Computed values

HfZrNi2Au2Si4 (P-4m2), 1 + 1 superlattice / HSE06 / mean atomic volume 15.1 Å³/atom
Mo$_3$MnIn$_2$C$_2$ (No. 156) / PET-OMat-S (machine-learned potential) / mean atomic volume 14.2 Å³/atom